Simulation summary

[r2SCAN meta-GGA] Cs2UO2Cl4 (C2/m), +4.5% biaxial strain in the (010) plane (remark: doubtful: two programs disagree under PBEsol): shortest distance from Cs to its first shell of neighbours = 3.518 Å
[HSE06 hybrid DFT] ordered Cs0.5K0.5AuCl4 (C2, no. 5): shortest distance from Cs to its first shell of neighbours = 3.637 Å, longest distance from Cs to its first shell of neighbours = 3.753 Å
[r2SCAN meta-GGA] Cs2UO4 (I4/mmm, no. 139), under biaxial strain of +2.25% in the (001) plane (remark: doubtful: two programs disagree under PBEsol): shortest distance from Cs to its first shell of neighbours = 3.183 Å